{"compound": "Sr3Zn2P4", "space_group": "No. 12", "method": "r²SCAN+rVV10", "computed band gap [eV]": 0.00}